Simulation summary

We ran harmonic transition-state theory on RPBE//rev-vdW-DF2 on the decomposition of surface-bound CH3CHCH2 to surface-bound CH2CHCH2 and H on Rh(111) with 9.9 coadsorbed CO per nm² (in-plane cell area 1.01 nm²) (remark: the reactant is unbound in this method, so this means little) and found that its log₁₀ of the forward rate constant k_f (s⁻¹) at 200 °C is 9.0, its log₁₀ of the forward rate constant k_f (s⁻¹) at 300 °C is 9.7 and its log₁₀ of the forward rate constant k_f (s⁻¹) at 400 °C is 10.1.

We ran harmonic transition-state theory on r2SCAN+rVV10//rev-vdW-DF2 on the CCHCO* fragmentation step giving CHC* + CO* on an Ru(10-15) slab (remark: the same calculation in rev-vdW-DF2 missed its lab check on barriers) and found that its log₁₀ of the forward rate constant k_f (s⁻¹) at 200 °C is 11.3, its log₁₀ of the forward rate constant k_f (s⁻¹) at 300 °C is 11.7, its log₁₀ of the forward rate constant k_f (s⁻¹) at 400 °C is 12.1 and its log10 of the reverse rate coefficient in s⁻¹ per surface site at 300 °C, for unit coverages of the reacting species is 0.4.

We ran harmonic transition-state theory on rev-vdW-DF2 on *AlClI2 → *AlClI + *I on the Al/Co-terminated CoAl(110) facet (remark: this method missed its lab check on barriers; an adsorbate has partly split) and found that its log₁₀ of the forward rate constant k_f (s⁻¹) at 200 °C is 10.9, its log₁₀ of the forward rate constant k_f (s⁻¹) at 300 °C is 11.2 and its log₁₀ of the forward rate constant k_f (s⁻¹) at 400 °C is 11.4.

We ran harmonic transition-state theory on RPBE//rev-vdW-DF2 on the step in which surface-bound Al(N(CH3)2)3 and ScBr3 react to leave Al(N(CH3)2)3Br and ScBr2 bound to the (111) face of Al3Sc terminated by aluminum and scandium and found that its log₁₀(k_1/s⁻¹), forward step, per site with θ = 1 for each adsorbed reactant, T = 200 °C is -1.6, its log₁₀(k_1/s⁻¹), forward step, per site with θ = 1 for each adsorbed reactant, T = 300 °C is 0.5, its log₁₀(k_1/s⁻¹), forward step, per site with θ = 1 for each adsorbed reactant, T = 400 °C is 2.1 and its log10 of the reverse rate coefficient in s⁻¹ per surface site at 300 °C, for unit coverages of the reacting species is 13.1.

We ran harmonic transition-state theory on rev-vdW-DF2 on the Ir(CH2CHCH2)2(CH2CCH2)* fragmentation step giving Ir(CH2CHCH2)2* + CH2CCH2* on an Ir(211) slab (remark: this method missed its lab check on barriers) and found that its log₁₀ of the forward rate constant k_f (s⁻¹) at 200 °C is 11.9, its log₁₀ of the forward rate constant k_f (s⁻¹) at 300 °C is 12.1, its log₁₀ of the forward rate constant k_f (s⁻¹) at 400 °C is 12.3 and its log10 of the reverse rate coefficient in s⁻¹ per surface site at 300 °C, for unit coverages of the reacting species is 8.0.

We ran harmonic transition-state theory on RPBE//rev-vdW-DF2 on *CH3OH → *CH2OH + *H on the N/Ti-terminated TiN(100) facet and found that its log₁₀ of the forward rate constant k_f (s⁻¹) at 200 °C is -5.1, its log₁₀ of the forward rate constant k_f (s⁻¹) at 300 °C is -2.1, its log₁₀ of the forward rate constant k_f (s⁻¹) at 400 °C is 0.0, its log10 of the reverse rate coefficient in s⁻¹ per surface site at 300 °C, for unit coverages of the reacting species is 6.7 and its log10 of the probability of reaction per surface impingement from the gas at 300 °C is -17.7.

We ran harmonic transition-state theory on optB88-vdW//rev-vdW-DF2 on the reaction MoOCl4* + H* → MoOCl3* + HCl* on Mo(110) precovered with 10.7 H per nm² (1.12 nm² cell) (remark: the same calculation in rev-vdW-DF2 missed its lab check on clean surfaces' barriers; an adsorbed state may be short-lived; it may split as it lands; the layer rearranges into a higher form than its reference, and a lower one may exist; only an estimate, as no saddle converged; may be too fast, as any rise to the separated fragments isn't counted) and found that its log₁₀(k_1/s⁻¹), forward step, per site with θ = 1 for each adsorbed reactant, T = 200 °C is -6.8, its log₁₀(k_1/s⁻¹), forward step, per site with θ = 1 for each adsorbed reactant, T = 300 °C is -2.9 and its log₁₀(k_1/s⁻¹), forward step, per site with θ = 1 for each adsorbed reactant, T = 400 °C is -0.1.

We ran harmonic transition-state theory on RPBE//rev-vdW-DF2 on the elementary step SiCl2CH3* + * → CH3* + SiCl2* on tetragonal WSi2(112) with Si termination (remark: only an estimate, as no saddle converged) and found that its log₁₀ of the forward rate constant k_f (s⁻¹) at 200 °C is -1.8, its log₁₀ of the forward rate constant k_f (s⁻¹) at 300 °C is 0.6, its log₁₀ of the forward rate constant k_f (s⁻¹) at 400 °C is 2.3 and its log10 of the reverse rate coefficient in s⁻¹ per surface site at 300 °C, for unit coverages of the reacting species is 0.5.